DFT results

A (110)-oriented surface of GaZn2Au (P4/mmm) (9.8 Å thick film) was studied in DFT (PBEsol), where its density of states within about 0.2 eV of the Fermi level equals 0.241 states/eV per atom. Within DFT (PBEsol), a neutral Li interstitial in half-Heusler ErAuSn (F-43m) (24-atom cell) is found to have a largest shift of a host atom of 0.086 Å. Within vdW-DF3-opt2, an atomically thin sheet of AlPSe3 (R3) (layer count 2) is found to have a calculated band gap of 0.36 eV. A neutral vacant magnesium site in TiZr2Mg2 (I4/mmm) (65 atoms per supercell) was studied in r2SCAN+SOC, where its density of states within about 0.4 eV of the Fermi level equals 0.721 states/eV per atom. HfBa2Se4 (I4/mmm) was studied in DFT (PBEsol), where its elastic Debye temperature equals 219.7 K. Bi2SSeTe (C2/m) was studied in r2SCAN+rVV10 (remark: doubtful: it includes the strain energy of another functional's geometry), where its formation energy equals -0.41 eV per atom. SnCu2MgSe4 (Pmn2_1) was studied in PET-OMat-S (machine-learned potential), where its volume equals 24.7 Å³ per atom. Nb2S (C2/m) was studied in HSE06 hybrid DFT (remark: doubtful: it includes the strain energy of another functional's geometry), where its formation energy equals -0.81 eV per atom. Within r2SCAN+D3(BJ), Ge substituting for In (site 4 of 5) in In7GaP6Sb2 (Cm) (1 in 14) is found to have a calculated widest gap near the Fermi level of 0.405 eV and a calculated gap between filled and empty levels of 0.000 eV. AgRbS3 (C2/c) was studied in HSE06 hybrid DFT, where its electron effective mass equals 0.55 electron masses. Lithium on the cerium site in Fe2CeP2 (I4/mmm) (sublattice concentration 1/5) was studied in r2SCAN+SOC, where its density of states within about 0.4 eV of the Fermi level equals 1.032 states/eV per atom. Within HSE06 hybrid DFT, zirconium on the lanthanum site in HfLa2O5 (Cmcm) (sublattice concentration 1/8) is found to have a lattice constant a of 4.132 Å, a lattice constant b of 11.88 Å, a lattice constant c of 11.06 Å, a mean distance from the doped site to its 6 nearest neighbours of 2.158 Å and a change in volume per atom of -3.020 %.